Crystal, Symmetry, Theory, Mean distance from the Hg site to its 6 nearest neighbours [Å]
HgPb2Sn3Te6, C2/m, DFT-r2SCAN, 3.195